DFT results

| Crystal | Space group | Theory | Theoretical E_g [eV] |
|---|---|---|---|
| SnF3 | R-3 | HSE06 | 4.49 |